{"formula": "Co2GaSn", "sg": "Fm-3m", "xc": "r2SCAN", "formation energy from the elements [eV/atom]": 0.1}
{"formula": "(111)-oriented monoclinic LiCr2P3O12 surface", "sg": "No. 9", "xc": "r2SCAN", "surface energy per unit area [J/m²]": 0.8}
{"formula": "MgGaAlS4", "sg": "I-4", "xc": "AFQMC on cohesion (against r2SCAN+rVV10)", "AFQMC correction to E_coh [eV/atom]": -0.05}
{"formula": "orthorhombic LiGe2N3", "sg": "No. 36", "xc": "AFQMC on cohesion (with the RPA's size correction)", "AFQMC cohesive energy [eV/atom]": 4.51, "fraction of the cohesive energy due to electron correlation [%]": 47.6}